First-principles data

Crystal	Symmetry	System	Method	Remark	Electron effective mass [m0]	experimental value
BaSrTi2O6	P4/mmm	-	DFT (PBEsol)	-	0.55	-
CSi2O6	C2	-	LDA+U	-	0.57	-
Ba2ZrTiO6	Pmm2	-	r2SCAN meta-GGA	-	1.88	-
SnO2	Cc	-	r2SCAN meta-GGA	-	0.49	SnO2 (P42/mnm): electron mass = 0.3 m_e (density-of-states)
Mg2H2SiO5	Imm2	-	PBE+D3(BJ)	-	0.47	-
ScInN2	R-3m	+3% uniaxial strain along [0001], other dimensions held	DFT (PBE)	-	0.20	-
chalcopyrite ZnGeP2	I-42d	ε_biax = -1% in the (001) plane	r2SCAN meta-GGA	-	0.34	-
NaO	Immm	-	optB86b-vdW	-	0.77	-
Cs2CuBiF6	Fm-3m	-	DFT (PBEsol)	-	0.80	-
MgHg2Zn3Se6	P31m	-	DFT-LDA	-	0.06	-
In2ScAlN4	Cm	under uniaxial strain of +1% in the [100] direction	AM05	-	0.19	-
Tl6TeO6	R-3	under uniaxial strain of +1.5% in the [1-100] direction	DFT (PBE)	doubtful	0.47	-
Ba2HfPbO6	Cmmm	using the Sr2HfPbO6 cell parameters	r2SCAN meta-GGA	-	0.23	-
La2O2Se	P-3m1	ε_biax = +1% in the (10-10) plane, all other strains zero	r2SCAN meta-GGA	doubtful	0.91	-
CsLaMoO5	P4/nmm	P = 3 GPa	DFT (PBEsol)	doubtful	6.51	-
ordered PbS0.5Se0.5	-	free-standing 2D crystal	vdW-DF-cx	doubtful	0.14	-